When Al4SiO4 (space group Cmc21) is calculated with PBEsol, the electron effective mass m* is 0.33 m_e.

When monoclinic C2N2O6Se2 (space group C2/c, monoclinic) is calculated with LDA, the electron effective mass m* is 1.40 m_e.

We ran MGGAC on cubic H6PdRb2 (space group Fm-3m, cubic) ((001) biaxial strain, ε = -0.5%) (remark: doubtful) and found that its electron effective mass m* is 0.72 m_e.

When MgZnC2N4 (space group R-3m) is calculated with PBEsol, the electron effective mass m* is 0.85 m_e.